Simulation summary

crystal, system, theory, remark, "segregation energy at the most stable site, relative to a substitutional site in bulk Mo (negative = favorable segregation) [eV]"
Ni-doped Σ3 (111)[1-10] symmetric tilt grain boundary in bcc Mo, one segregated atom for every 0.69 nm² of boundary, r2SCAN, this method missed its lab check, -1.59